r²SCAN+rVV10 shifted to the HSE06 gap gives C₁₀H₁₀O₂S₂ (#15) a long-wavelength refractive index of 1.80, an optical dielectric constant of 3.25, a refractive index at 589 nm of 1.84, an optical birefringence (λ → ∞) of 0.270, a birefringence at a wavelength of 589 nm of 0.300 and an Abbe number of 26.
r²SCAN shifted to the HSE06 gap predicts that Ba₂AmSbO₆ (#148) has a long-wavelength refractive index of 1.96, an optical dielectric constant of 3.84, a refractive index at 589 nm of 2.02, an optical birefringence (λ → ∞) of 0.011, a birefringence at a wavelength of 589 nm of 0.028 and an Abbe number of 15.